Computed values

formula; symmetry; system; functional; work function φ [eV]
NbFeAs(1 0 0); Pnma, no. 62; outermost layer Nb, subsurface Fe; r²SCAN; 4.36